Compound	Symmetry	System	Functional	Largest spin moment on one atom [μB]
GaAlS$_3$	R32, no. 155	point defect V$_{\mathrm{Al}}^{0}$, supercell of 70 atoms	r2SCAN	0.281